Calculated properties

Formula & System & Theory & Remark & Result \\
\hline
added oxygen atom in amorphous W$_{64}$B$_{20}$N$_{16}$ & one structural model, bottleneck (highest saddle) of the easiest percolating pathway, distances to W: 1.93, 1.98, 2.10 Å, zero-point energy neglected & DFT (r2SCAN) & not checked against measurements; for H in metallic glasses such barriers are mostly above the measured ones; a learned potential made the glass & activation energy for permeation per atom relative to triplet O$_2$ gas -0.44 eV; diffusion activation energy 2.57 eV \\
added fluorine atom in amorphous Al$_{60}$Ti$_{40}$ & in one cell, at the highest saddle of the easiest endless path, with nearby atoms Al 2.01, Al 2.04, Ti 2.06, Ti 2.26, Ti 2.30 Å away, without zero-point energy & RPBE on rescaled r2SCAN geometries & not checked against measurements; the chain of hops may not join up in DFT; for H in metallic glasses such barriers are mostly above the measured ones; a learned potential made the glass & E$_a$,perm (per atom, vs. F$_2$ gas) -1.51 eV; diffusion activation energy 1.54 eV \\
added sulfur atom in amorphous MoN & one cell, rate-limiting saddle of the minimum-barrier percolation path, N at 1.64 Å, Mo at 2.30, 2.42, 2.44, 2.71 and 2.72 Å, without ZPE correction & RPBE on rescaled r2SCAN geometries & not checked against measurements; an unconverged hop may be higher; for H in metallic glasses such barriers are mostly above the measured ones; a learned potential made the glass & activation energy for permeation per atom relative to triplet S$_2$ gas 3.04 eV \\
added fluorine atom in amorphous Ru$_{72}$B$_{28}$ & in one cell, at the highest saddle of the easiest endless path, with nearby atoms Ru 2.06, Ru 2.08, Ru 2.08, Ru 2.14, Ru 2.60 Å away, without zero-point energy & RPBE on rescaled r2SCAN geometries & not checked against measurements; for H in metallic glasses such barriers are mostly above the measured ones; a learned potential made the glass & E$_a$,perm (per atom, vs. F$_2$ gas) 1.96 eV \\
an extra S atom in amorphous Ti35Si22N43 & in one cell, at the highest saddle of the easiest endless path, with nearby atoms N 1.95, Ti 2.35, Ti 2.46, Ti 2.48, Ti 2.50, Ti 2.93 Å away, without zero-point energy & DFT (r2SCAN) & not checked against measurements; the glass itself settled at a saddle, which makes this unsure; for H in metallic glasses such barriers are mostly above the measured ones; a learned potential made the glass & activation energy for permeation per atom relative to triplet S$_2$ gas 1.04 eV \\
added nitrogen atom in amorphous Ir$_{45}$Ta$_{55}$ & in one cell, at the highest saddle of the easiest endless path, with nearby atoms Ta 2.02, Ta 2.07, Ir 2.19, Ir 2.20, Ta 2.58 Å away, without zero-point energy & DFT (r2SCAN) & not checked against measurements; for H in metallic glasses such barriers are mostly above the measured ones; a learned potential made the glass & E$_a$,perm (per atom, vs. N$_2$ gas) 0.13 eV; diffusion activation energy 2.27 eV \\